[PW6B95-D3(BJ)//ωB97X-D3(BJ)] protonolysis reaction TaI5(g) + CH3OH(g) → Ta(CH3O)I4(g) + HI(g) (remark: the same calculation in ωB97M-V missed its lab check on transition metals' reaction enthalpies): enthalpy change of the reaction at 298 K = -45.6 kJ/mol
[HSE06 + one-dimensional multiphonon theory] alpha-quartz SiO2 (P3221), Cr on Si's site, net spin 1 μB at charge +1 and 2 μB at charge 0 (remark: depends on where the coupling is taken; such values missed their lab check badly, and real capture can be far faster): σ_p (direct multiphonon, 300 K, q = 0) = 3.1e-16 cm², σ_p (direct multiphonon, 150 K, q = 0) = 4e-16 cm², σ_p (direct multiphonon, 450 K, q = 0) = 2.9e-16 cm², hole capture coefficient C_p at 300 K by direct multiphonon capture, initial charge state 0 = 1.8e-09 cm³/s, thermal activation energy of σ_p near 300 K, hole capture by the defect in charge state 0 = -0.01 eV
[r²SCAN ΔSCF on r²SCAN+rVV10 geometries] uncovered (0001) face of ruthenium, surface Ru atom (bonded to H and 9 Ru, and to C and Si of the adsorbate; 0.1 Å above the adsorbate-free surface's top heavy atom) beside reacted SiMe3(OEt) (split into C4H11OSi (on Ru) and CH3 (on Ru)), 0.99 nm⁻² coverage (remark: its lab check passed, but had no case like this; other products may be lower): Ru 3d5/2 core-level binding energy relative to E_F (calibrated against one experimental peak) = 279.76 eV, Ru 3d5/2 BE shift from the substrate signal = -0.23 eV, Ru 3d5/2 CLS in the initial-state approximation, relative to the substrate peak = -0.18 eV, final-state component of the Ru 3d5/2 CLS (referenced to the substrate line) = -0.05 eV
[transition-state theory on r²SCAN+rVV10] otherwise clean 2×1 surface of fully strained Si0.5Ge0.5(001) on Si, in-plane strain −2.0%, reaction PH2* → PH* + H* (decomposition of an adsorbed fragment; the group's H moves to a surface Si atom that is two bonds from its site, and its P atom bonds to a surface Ge atom that is two bonds from its site) at the two atoms of one dimer (Si-PH2 and Si-H), A = 2.36 nm² per surface cell (remark: this method missed its lab check on barriers; a state with two lone dangling bonds may have a lower, spin-polarized form; one random arrangement of the alloy; the reference surface relaxed to a lower form): log₁₀ of the first-order rate constant for barrier crossing at 400 °C, in s⁻¹ = 6.4, log₁₀ of the first-order rate constant for barrier crossing at 600 °C, in s⁻¹ = 7.8, log₁₀ of the first-order rate constant for barrier crossing at 800 °C, in s⁻¹ = 8.7, log₁₀ of the first-order rate constant for barrier crossing at 1000 °C, in s⁻¹ = 9.4